HSE06 predicts that MgScAlS4 (Imma) has a calculated E_gap of 2.1 eV.
HSE06 predicts that GaAlPSb (Pmm2) (+1% biaxial strain parallel to (010)) has a calculated E_gap of 0.8 eV.